Calculated properties

r2SCAN meta-GGA gives Fe6Ta2B (I4/mmm) a formation energy of 0.08 eV per atom.
r2SCAN+rVV10 predicts that CmAtBr2 (C2/m) has a formation energy of -1.75 eV per atom.
r2SCAN+U+rVV10 predicts that IrFe2Cl8 (Cm) has a formation energy of -0.86 eV per atom.
r2SCAN meta-GGA predicts that Pt3IrZr2Si4 (P-4m2) has a formation energy of -1.01 eV per atom.
r2SCAN+rVV10 predicts that CaTl3Na3I8 (R-3m) has a formation energy of -1.23 eV per atom.
r2SCAN+rVV10 gives C20H14F4I2N2O4 (P-1) a formation energy of -0.30 eV per atom.
r2SCAN meta-GGA predicts that Zn3Cu6Ge (P2_1/m) has a formation energy of -0.03 eV per atom.
r2SCAN meta-GGA predicts that Al2RhNi (Pmma) has a formation energy of -0.89 eV per atom.
r2SCAN meta-GGA predicts that Pd9ZrTe2 (P4/mmm) has a formation energy of -0.40 eV per atom.
r2SCAN+U predicts that NpEu2SrO6 (C2/m) has a formation energy of -3.26 eV per atom.
r2SCAN meta-GGA gives AuPt4La (F-43m) a formation energy of -0.78 eV per atom.
r2SCAN meta-GGA gives BaLa4Si3O13 (P63) a formation energy of -3.54 eV per atom.